{"formula": "AlGaZnO₄", "sg": "Imma", "case": "temperature: 300", "xc": "r²SCAN", "lattice thermal conductivity along the c axis at 300 K (BTE, r2SCAN) [W/mK]": 23.49}
{"formula": "Be₅PoTe₄", "sg": "I4̄", "case": "temperature: 300", "xc": "r2SCAN+rVV10", "lattice thermal conductivity along the c axis at 300 K (BTE, r2SCAN) [W/mK]": 33.95}
{"formula": "ReTcSe2S2", "sg": "P-1", "case": "temperature: 300", "xc": "r2SCAN+rVV10", "lattice thermal conductivity along the c axis at 300 K (BTE, r2SCAN) [W/mK]": 5.01}
{"formula": "calcite-type AlBO₃", "case": "temperature: 300", "xc": "r²SCAN", "lattice thermal conductivity along the c axis at 300 K (BTE, r2SCAN) [W/mK]": 42.58}